Simulation summary

amorphous Ga-Zn-O with Ga:Zn = 2:1, O atom (bonded to 2 Ga and 1 Zn; 3.57 Å from the defect) at an O vacancy holding one H (charge -1; as H on metal; the missing O was bonded to 2 Ga and 1 Zn; nearest metals Ga at 1.4 Å, Zn at 1.8 Å, Ga at 2.2 Å, Ga at 3.1 Å and Ga at 3.2 Å); r²SCAN (remark: not checked against measurements; a learned potential made the glass; metals trap two of the electrons; without the cell's charged background, about 0.2 eV higher per unit of positive charge; with the core hole its sign may differ); initial-state chemical shift of the O 1s binding energy from its mean in the defect-free film -0.25 eV; O 1s BE shift (initial state only, same atom, defective minus pristine) 0.07 eV
ZnTe (F-43m) with Br on 6.25% of the Te sites (1.1×10²¹ cm⁻³), periodic array of neutral dopants, at the undoped r2SCAN+rVV10 lattice, no spin-orbit coupling; TASK on r2SCAN geometries (remark: not checked against measurements; the band is ill-defined at some k-points; the Fermi level is uncertain; the sampled k-points may miss some valleys); E_F − E_C 0.643 eV
the reaction AlH(CH3)2* → AlH(CH3)* + CH3* on Al/Co-terminated CoAl(110) precovered with 6.6 Cl per nm², 0.91 nm² cell; optB88-vdW//rev-vdW-DF2 (remark: the same calculation in rev-vdW-DF2 missed its lab check on clean surfaces' barriers; a bond is so stretched that an adsorbate may be little more than its pieces; an adsorbed state may be short-lived; the barrier may be too high, as the path starts above the reactants' lowest state; further bonds break past the saddle); transition-state energy relative to the separately adsorbed products 0.63 eV
HfO2 in Pca21, Al on Hf's site next to Sc on Hf's site, charge -1, spin 1/2, about C1 symmetry, nucleus: Sc with 7 O at 2.04 to 2.57 Å, part of the defect, 2.57 Å from the atom with the most spin; PBEsol on HSE06 geometries (remark: not checked against measurements; this charge is never the stable one; the electron may be partly the host's own); nuclear quadrupole coupling constant of ⁴⁵Sc -17.7 MHz
TiN(111) with a complete O monolayer at the would-be N positions and 1/3 ML of H bound to O, Ti atom (in Cl3Ti; bonded to 3 Cl, and to 3 O of the surface) of the adsorbed product of the step O-H* + TiCl4 → O-TiCl3* + HCl, coverage 1.08 per nm²; r2SCAN on r2SCAN+rVV10 geometries (remark: an idealized termination; the product may have lower forms); ground-state partial charge on Ti from Bader analysis 2.11 e; Bader charge of Ti with the core hole (hole charge included) 1.73 e; Bader electrons gained by the adsorbate upon core-hole creation (overestimates the charge transfer) 1.23
the reaction CH3CHCHC* → CH2CHCHC* + H* on Al/Ru-terminated RuAl(110); optB88-vdW//rev-vdW-DF2 (remark: the same calculation in rev-vdW-DF2 missed its lab check); activation energy from the adsorbed reactant 0.65 eV
amorphous Ga-Zn oxide (Ga:Zn = 1:1), O atom (bonded to 3 Ga and 1 Zn; 3.37 Å from the defect) at an O vacancy holding one H (charge +1; as H on metal; the missing O was bonded to 2 Ga and 2 Zn; nearest metals Ga at 1.8 Å, Ga at 2.1 Å, Zn at 2.4 Å, Zn at 2.4 Å and Zn at 3.5 Å); LAK on r2SCAN geometries (remark: such values missed their lab check; a learned potential made the glass); ¹⁷O QCC (C_Q) 2.98 MHz
amorphous In-Ga-O with In:Ga = 1:2, O atom (bonded to 1 In and 2 Ga; 3.81 Å from the defect) at interstitial H (charge +1; as a hydroxyl; nearest metals Ga at 2.4 Å, Ga at 2.5 Å, In at 2.6 Å, Ga at 2.9 Å and In at 3.3 Å); HSE06 on r2SCAN geometries (remark: such values missed their lab check; a learned potential made the glass; includes a lasting rearrangement of the glass); ¹⁷O QCC (C_Q) -6.12 MHz
hydroxylated monoclinic ZrO2(-111), with 4.5 bridging OH per nm², Cl atom (bonded to Hf, and to Zr of the surface; accepting an H bond from O; one of 2 alike) of intact adsorbed HfCp2Cl2, coverage 0.75 per nm²; PBEsol ΔSCF on r2SCAN+rVV10 geometries (remark: not checked against measurements; partly dissociated, with a bond stretched by over 18%; at best metastable, as a reacted form is lower; a bond of the surface opens); core-level Cl 2p3/2 binding-energy shift (relative to Cl bonded to Hf in gaseous HfCp2Cl2) -0.79 eV
amorphous In-Zn-O with In:Zn = 1:5, Zn atom (bonded to 4 O at 1.92 to 2.03 Å), defect-free, quenched sample 4; r2SCAN with semicore states (remark: such values missed their lab check; a learned potential made the glass); ⁶⁷Zn quadrupolar coupling constant C_Q 15.1 MHz
CH₃C(CH₂)(CH₃)N* dissociation to CH₃C(CH₂)CH₃* + N* over Si-precovered, Si-terminated Mo₃Si(110) (14.8 adatoms/nm²), 1.35 nm² cell; optB88-vdW//rev-vdW-DF2 (remark: not checked against measurements; the surface itself rearranges; an adsorbed state may be short-lived; the layer rearranges into a higher form than its reference, and a lower one may exist; the layer rearranges into a lower form than its reference; the layer has a lower arrangement that the search missed); reaction energy for separately adsorbed reactants and products -0.40 eV
amorphous In-Zn-O with In:Zn = 1:2, In atom (with a share of the trapped electrons; neighbours O at 2.11, 2.16 and 2.39 Å; nearest metal In at 3.10 Å; 3.88 Å from the defect) at an O vacancy holding one H (charge -1; as H on metal; the missing O was bonded to 2 In and 2 Zn; nearest metals Zn at 1.9 Å, In at 2.1 Å, Zn at 2.4 Å, In at 2.5 Å and Zn at 2.9 Å); HSE06 ΔSCF on r2SCAN geometries (remark: not checked against measurements; a learned potential made the glass; it may ionize in a larger cell; metals trap two of the electrons, and in HSE06 such forms are almost never as stable as charge +1; includes a lasting rearrangement of the glass; without the cell's charged background, about 0.2 eV higher per unit of positive charge); In 3d core-level binding energy shift relative to the In average in the defect-free film -0.72 eV
NO on Ir(100); rev-vdW-DF2; adsorption-induced change in zero-point energy 0.07 eV; sum of net atomic Bader charges over the adsorbate -0.39 e; work-function difference between the surface with and without the adsorbate, one adsorbate per 1.19 nm² 0.08 eV; largest harmonic frequency of the adsorbed species 1572 cm-1
amorphous phase of Ga₂O₃, reaction Ga-O + HF → Ga-F + H-O of one molecule with one Ga-O bond, at one 1.79 Å bond picked for a low transition state, with the attacked Ga bonded to 4 O, and the leaving O to 2 Ga at an angle of 103° to the bond; r2SCAN+rVV10 (remark: a learned potential made the glass; other bonds change too; the molecule falls apart with next to no barrier; the attacked bond doesn't fully break); zero-point vibrational energy correction to the reaction energy (isolated molecule and bare glass as reactants) 0.11 eV
β-Si3N4 in P63/m, Bi on Si's site, charge -1, Bi relaxed off the site, like an interstitial beside a vacancy, no free-carrier scattering, 1e20 defects/cm³; HSE06 (partly with r2SCAN force constants) + T-matrix and Boltzmann transport (remark: the same calculation in r2SCAN missed its lab check on dopants that give free carriers; the defect's scattering is probably a little low; this method makes the pure crystal's conductivity far too high); average rate of phonon scattering by defects at 2 THz from bond-stiffness changes alone 1.4 ns⁻¹; average rate of phonon scattering by defects at 3 THz from bond-stiffness changes alone 20 ns⁻¹; average rate of phonon scattering by defects at 4 THz from bond-stiffness changes alone 23 ns⁻¹; average rate of phonon scattering by defects at 6 THz from bond-stiffness changes alone 190 ns⁻¹; average rate of phonon scattering by defects at 8 THz from bond-stiffness changes alone 190 ns⁻¹; average rate of phonon scattering by defects at 12 THz from bond-stiffness changes alone 170 ns⁻¹
hydroxylated rutile-SnO₂(110) carrying 4.7 terminal OH nm⁻² and 4.7 bridging OH nm⁻², reaction O-H* + Si2Cl6 → O-Si(SiCl3)Cl2* + HCl (first ligand exchange; SiCl3 = trichlorosilyl), 1.29 nm² cell; transition-state theory on rev-vdW-DF2//r2SCAN+rVV10 (remark: r2SCAN+rVV10 missed its lab check on barriers; a barrierless path may exist; sensitive to the slab's thickness); log10 of the gas-surface reaction rate in s⁻¹ per free site at a reactant gas pressure of 1 Torr and 100 °C -1.9; log10 of the gas-surface reaction rate in s⁻¹ per free site at a reactant gas pressure of 1 Torr and 200 °C -1.7; log10 of the gas-surface reaction rate in s⁻¹ per free site at a reactant gas pressure of 1 Torr and 300 °C -1.5; log10 of the gas-surface reaction rate in s⁻¹ per free site at a reactant gas pressure of 1 Torr and 400 °C -1.3; log₁₀ of the first-order rate constant for reaction from the adsorbed state, in s⁻¹, at 100 °C 5.9; log₁₀ of the first-order rate constant for reaction from the adsorbed state, in s⁻¹, at 200 °C 7.2